First-principles data

Formula  System  Method  Remark  Result
amorphous indium zinc oxide with an atomic In:Zn ratio of 5:1  O atom (neighbours Zn at 1.93 Å (which has 4 O), In at 2.07 Å (6 O), In at 2.10 Å (5 O)), pristine, quenched model 6, 1 eV broadening, energies calibrated against the measured ZnO peak  r2SCAN with a full core hole  not checked against measurements; a learned potential made the glass  cross section at the 1st of 4 maxima in the O K-edge NEXAFS spectrum 0.92 Mb; absolute height of the 2nd of 4 peaks in the oxygen K-edge absorption spectrum 0.67 Mb; σ_abs at the 3rd of 4 O K-edge peaks 0.62 Mb; O K-edge absorption cross section at the 4th of 4 peaks 0.37 Mb
amorphous gallium zinc oxide with an atomic Ga:Zn ratio of 1:2  O atom (neighbours Zn at 1.95 Å (which has 3 O), Zn at 1.96 Å (4 O), Zn at 1.98 Å (5 O), Zn at 1.99 Å (4 O); 2.65 Å from the defect) at an O vacancy (charge 0; the missing O was bonded to 1 Ga and 3 Zn; nearest metals Zn at 1.4 Å, Ga at 1.7 Å, Zn at 1.9 Å, Zn at 2.4 Å and Zn at 3.4 Å), 1 eV broadening, energies calibrated against the measured ZnO peak  r2SCAN with half a core hole  not checked against measurements; a learned potential made the glass  cross section at the 1st of 3 maxima in the O K-edge NEXAFS spectrum 0.76 Mb; absolute height of the 2nd of 3 peaks in the oxygen K-edge absorption spectrum 1.22 Mb; σ_abs at the 3rd of 3 O K-edge peaks 0.60 Mb